First-principles data

Q: What does optB88-vdW give for rhombohedral BeHg<sub>3</sub>Te<sub>3</sub>S (R3m) (remark: doubtful: the gap is so narrow that the bands may be inverted)?
A: The hole mass (harmonic mean over directions) is 0.089 m_e.

Q: What does GGA-PBEsol give for hexagonal Ag<sub>3</sub>AlB<sub>8</sub> (P6/mmm)?
A: The lowest optical phonon at the zone centre (negative if imaginary) is -70.54 cm⁻¹.

Task: estimate the GGA-PBEsol result for rhombohedral MnPtO<sub>3</sub> (R-3).
Answer: volume 11.1 Å³/atom

Q: What does r²SCAN give for ZrW2Si2 (P4/mbm)?
A: The formation energy is -0.23 eV/atom.